DFT results

We ran PBEsol ΔSCF on r2SCAN+rVV10 geometries on a Si atom (in SiH; bonded to H, and to 3 Pt of the surface) of reacted SiH4 (split into SiH (on Pt) and 3 × H (on Pt)) on bare Pt(111) (coverage 0.94 per nm²) (remark: its lab check passed, but had no case like this; other products may be lower) and found that its BE(Si 2p3/2) relative to the Fermi edge with single-line experimental calibration is 99.78 eV.
We ran r2SCAN molecular dynamics on the recoil ejection of SiBr3 from the surface of Br/Si(100) at a coverage of 10.2 nm⁻² (substrate initially bare with p(2×2) buckled dimers) (1.18 nm² cell, 0 K, one simulation of a 2.69 eV kick along the outward normal to the whole SiBr3 unit, which is anchored by 1 Si-Si bond and whose Si sits 1.15 Å below the top atom) and found that its peak restoring force F_max on SiBr3 is 1.83 eV/Å, its distance risen by the SiBr3 when the restoring force peaks is 0.890 Å, its polar emission angle of SiBr3 on clearing the surface is 12 degrees, its parallel kinetic energy E∥ of SiBr3 on clearing the surface is 0.01 eV, its rovibrational kinetic energy of SiBr3 as it clears the surface is 0.06 eV and its total kinetic energy of the slab atoms at the moment the SiBr3 comes clear is 0.20 eV.
When As-doped ZnTe (F-43m, 5.6×10²⁰ cm⁻³, 3.12% of Te sites substituted) (neutral dopant repeated periodically, cell clamped at the dopant-free r2SCAN+rVV10 lattice, SO coupling ignored) is calculated with r2SCAN meta-GGA (remark: not checked against measurements), the relative band velocity at EF (doped/undoped, with the dopant-array band-folding correction) is 0.99, the Bloch character of the unfolded band at the Fermi energy is 94 %, the As character of the band at the Fermi surface is 4.8 % and the projection of the pristine host band onto the atom the dopant replaces, at the Fermi surface is 2.6 %.
When Zn at a (11-21)[1-100] STGB in hcp Ru (substitutional solute on the Ru site, 2.39 atoms nm⁻²) is calculated with r2SCAN meta-GGA, the minimum Zn–Ru separation is 2.52 Å, the q_Bader(Zn solute) is 0.32 e and the increase in normal expansion over the pure, solute-free grain boundary is -0.01 Å.